Simulation summary

Crystal & Space group & System & Functional & Atomic volume [Å3/atom] \\
\hline
Fe$_{3}$Co$_{2}$Mn & P-3m1, No. 164 & (10-10)-plane biaxial strain: -1% & MEAM (force field) & 11.6 \\